DFT results

DFT (LDA) run on Co2GeMn2Si (11-20) (P-6m2), 7.9 Å thick layer (remark: doubtful: it includes the strain energy of another functional's geometry) finished: surface energy γ = 2.4 J m-2
SevenNet-l3i5 (machine-learned potential) run on As2TiZr (11-20) (P-3m1), 5.5 Å thick layer finished: surface energy γ = 1.3 J m-2
DFT-PBEsol run on IrRhZn4Si2 (P-6m2), (11-20) surface, 10.1 Å film (remark: doubtful: the cell's symmetry or starting geometry may have kept it from a lower structure) finished: surface energy γ = 1.7 J m-2
DFT-r2SCAN run on AgCu6 (Immm), (010) surface, 5.2 Å film finished: surface energy γ = 1.6 J m-2
DFT-PBEsol run on Fe4NiPd2Pt2 (100) (C2/m), 10.7 Å thick layer finished: surface energy γ = 2.2 J m-2
MEAM (force field) run on CoCu2 (001) (P2/m), 6.2 Å thick layer finished: surface energy γ = 1.4 J m-2
PET-OMAD-S (machine-learned potential) run on TiRuRhAl (F-43m), (110) surface, 10.6 Å film finished: surface energy γ = 2.5 J m-2
r2SCAN+SOC run on BrF2K3 (100) (Immm), 6.4 Å thick layer (remark: doubtful: it includes the strain energy of another functional's geometry) finished: surface energy γ = 0.3 J m-2
DFT-r2SCAN run on CN3Nb3Zr (11-20) (P3m1), 7.6 Å thick layer finished: surface energy γ = 2.8 J m-2
MS1 run on Cu2ZnZr (110) (Fm-3m), 6.5 Å thick layer (remark: doubtful: it includes the strain energy of another functional's geometry) finished: surface energy γ = 1.8 J m-2
HSE12 run on BeZnTe2 (Pna21), (010) surface, 4.1 Å film (remark: doubtful: it includes the strain energy of another functional's geometry) finished: surface energy γ = 0.3 J m-2
r2SCAN+rVV10 run on CoCuLa2O6 (11-20) (R-3), 5.5 Å thick layer (remark: doubtful: it includes the strain energy of another functional's geometry) finished: surface energy γ = 1.1 J m-2
PET-OMAD-S (machine-learned potential) run on Ba5Ca (010) (Amm2), 6.4 Å thick layer (remark: doubtful: the cells may differ in a second way, such as a distortion that only some of them made, so their differences needn't come from the stated change) finished: surface energy γ = 0.3 J m-2
DFT-PBEsol run on dinickel silicide (Ni2Si) (P-62m), (10-10) slab, 11.1 Å thick layer finished: surface energy γ = 2.4 J m-2
r2SCAN+D3(BJ)-ATM run on Cu2Ti (10-10) (P6/mmm), 3.6 Å thick layer finished: surface energy γ = 2.5 J m-2
vdW-DF3-opt2 run on Bi4CaY3 (010) (P2/c), 8.8 Å thick layer (remark: doubtful: it includes the strain energy of another functional's geometry) finished: surface energy γ = 0.9 J m-2
vdW-DF3-opt2 run on LaP2Rh2 (100) (P4/nmm), 12.5 Å thick layer (remark: doubtful: it includes the strain energy of another functional's geometry) finished: surface energy γ = 1.3 J m-2
DFT-r2SCAN run on F3InTl (110) (C2/m), 16.7 Å thick layer finished: surface energy γ = 0.2 J m-2
DFT (LDA) run on SeTi2 (100) (C2/m), 6.9 Å thick layer (remark: doubtful: it includes the strain energy of another functional's geometry) finished: surface energy γ = 1.1 J m-2
HSE03 run on Hf2S3 (010) (C2/m), 21.2 Å thick layer (remark: doubtful: it includes the strain energy of another functional's geometry) finished: surface energy γ = 0.7 J m-2
DFT-HSE06 run on Sr2GdO4 (Pbam), (010) surface, 10.0 Å film (remark: doubtful: it includes the strain energy of another functional's geometry) finished: surface energy γ = 0.9 J m-2
DFT-r2SCAN run on CuHf4Zn3 (110) (P4/mmm), 9.1 Å thick layer finished: surface energy γ = 1.9 J m-2
DFT (LDA) run on KTl (11-20) (P63/mmc), 10.7 Å thick layer (remark: doubtful: it includes the strain energy of another functional's geometry) finished: surface energy γ = 0.3 J m-2
SG4 run on As6CoPd (110) (C2/m), 8.9 Å thick layer (remark: doubtful: it includes the strain energy of another functional's geometry) finished: surface energy γ = 1.0 J m-2
DFT-PBEsol run on Bi2O2Se3Sr2 (010) (C2/m), 8.1 Å thick layer finished: surface energy γ = 0.6 J m-2
DFT-PBEsol run on V5S4 (I4/m), (101) surface, 8.8 Å film finished: surface energy γ = 1.9 J m-2
TM run on hafnium dodecaboride (HfB12) (Fm-3m), (001) slab, 7.3 Å thick layer finished: surface energy γ = 4.2 J m-2
DFT-HSE06 run on silver ferrite (AgFeO2) (C2/c), (001) slab, 9.9 Å thick layer (remark: doubtful: it includes the strain energy of another functional's geometry) finished: surface energy γ = 0.1 J m-2
PET-MAD-S 1.6 (machine-learned potential) run on Ag4Zn3 (I4/mmm), (100) surface, 6.1 Å film (remark: doubtful: the cells may differ in a second way, such as a distortion that only some of them made, so their differences needn't come from the stated change) finished: surface energy γ = 1.0 J m-2
DFT-r2SCAN run on AgCu9 (C2/m), (010) surface, 5.4 Å film finished: surface energy γ = 1.6 J m-2
AM05 run on Ag3Cu2 (101) (P4/nmm), 11.2 Å thick layer (remark: doubtful: it includes the strain energy of another functional's geometry) finished: surface energy γ = 1.4 J m-2
DFT (LDA) run on CsSb2TlZn2 (11-20) (P-3m1), 4.5 Å thick layer (remark: doubtful: it includes the strain energy of another functional's geometry) finished: surface energy γ = 0.4 J m-2